DFT results

* S-MgCuAl₂: LDA calculated bandgap energy 0.00 eV
* HfZrTi₂O₈ in No. 44, antimony on the titanium site (Sb_Ti) (site 1 of 2), 1 in 6: PBE calculated width of the largest electronic gap close to EF 1.813 eV, calculated occupied-unoccupied gap 0.000 eV
* NbW in Cmmm, (010) surface, 11.4 Å film: BLYP workfunction 3.75 eV
* Ta₂ZrN₃ in No. 187, chlorine on the nitrogen site (Cl_N) (site 3 of 4), 16.7% Cl: PBEsol lattice constant a 2.986 Å, c-axis length 18.74 Å, average distance from the dopant site to its 6 nearest neighbors 2.735 Å, ΔV/V (per-atom volumes) 8.528 %
* InGaZnO₄ in No. 160, (112̄0) slab, 8.3 Å film: PBEsol ionization potential 6.12 eV
* ordered Al₀.₅In₀.₅N in No. 10: PET-OMat-S (machine-learned potential) volume per atom 10.8 Å^3/atom
* Sr₂Co₂O₅ in No. 123, neutral missing cobalt atom (v_Co) (14-fold site), 36-atom cell, from the pure elements: PBE formation energy 2.25 eV
* Ta₃Nb₃P₄N₂ in No. 1: LDA ΔH_mix relative to TaNbP₂ (C2) and TaNbN₂ (C2) 273.7 meV per atom
* NiAs-type SnCu in P63/mmc, (10-10) surface, 14.1 Å film: LDA electronic DOS in a window of about ±0.2 eV centered on the Fermi energy 0.423 states/eV per atom
* Pb4SnS4Se in I4mm, (100) surface, 8.5 Å film: PBEsol electron affinity χ 3.48 eV
* MnZnCl4 in C2/m, sheet, 1 layer: vdW-DF (remark: doubtful) electron effective mass m* 1.79 mₑ
* ZrCrN2 in P-6m2: PBEsol electronic DOS in a window of about ±0.4 eV centered on the Fermi energy 0.625 states/eV per atom, spin polarisation near the Fermi level 37.13 %, maximum spin magnetic moment on a single atom 1.646 μB
* Al₃P₂As in No. 156, (112̄0) slab, 9.8 Å film: r2SCAN electron affinity χ 4.64 eV
* W₃MoS₆Se₂ in No. 8, ultrathin sheet, 2 layers: HSE03 (remark: doubtful) electron affinity χ 4.26 eV
* TiVGeSi3 in C2, (100) surface, 4.2 Å film: PBE surface energy 1.49 J m-2
* Ge₂N₂O in No. 36, (010) slab, 8.8 Å film: HSE06@PBE calculated bandgap energy 2.79 eV